Computed values

Crystal, Space group, Case, Theory, Theoretical electronic band gap [eV]
Ni3GeSe4, I-42m, "(100) surface, 10.7 Å film", hybrid DFT (HSE06), 0.00
Rh5VTi6 (010), Cmmm, film thickness 19.3 Å, GAM, 0.00